Cu₃Zn₃P₄ (space group P4̄3m) / PET-OMat-S (machine-learned potential) / formation energy 0.03 eV per atom
CdZn2O3 (space group P3m1) / SevenNet-l3i5 (machine-learned potential) / formation energy -1.25 eV per atom
TiNbRu₂ (space group P4/mmm) / AM05 / formation energy -0.47 eV per atom
MgTiSe₃ (space group Cm) / MACE-MPA-0 (machine-learned potential) / formation energy -1.05 eV per atom
YZr₂Ni₃Al₃ (space group Imm2) / PET-OMat-S (machine-learned potential) / formation energy -0.62 eV per atom
Ru₆Ir (space group P3̄m1) / r2SCAN meta-GGA / formation energy -0.02 eV per atom
GaAlAsSb (space group P3m1) / DFT (PBEsol) / formation energy -0.17 eV per atom
WTiO₄ (space group Cmmm) / DFT (PBE) / formation energy -2.43 eV per atom
SnPb₃Te₄ (space group R3m) / DFT-LDA (remark: doubtful: it includes the strain energy of another functional's geometry) / formation energy -0.33 eV per atom
SrZrO₃ (space group R3m) / DFT (PBE) / formation energy -3.26 eV per atom [expt.: SrZrO3 (Pnma): formation enthalpy = -422.6 kcal/mol, or -3.665 eV/atom (298 K)]
TaGeC₂ (space group P3m1) / DFT (PBE) / formation energy 0.21 eV per atom
Ga4Se3S (space group P3m1) / PBE+D3(BJ) / formation energy -0.59 eV per atom
Sc₃V₃Bi₂ (space group Amm2) / DFT (PBE) (remark: doubtful) / formation energy 0.06 eV per atom
LaAl₂Ga₂ (space group P3̄m1) / PBE+D3(BJ) / formation energy -0.32 eV per atom
Sr₂HfSnO₆ (space group I4/m) / MACE-MPA-0 (machine-learned potential) / formation energy -2.98 eV per atom
PbHgSTe (space group P4/mmm) / DFT (PBEsol) / formation energy -0.24 eV per atom